DFT results

Formula, Symmetry, System, Theory, Density of states within about 0.4 eV of the Fermi level [states/eV per atom]
ZrSeTe, C2/m, -, r2SCAN+D3(BJ)-ATM, 0.174
tin antimonide (SnSb), P6/mmm, 1 + 1 superlattice, TPSS, 0.547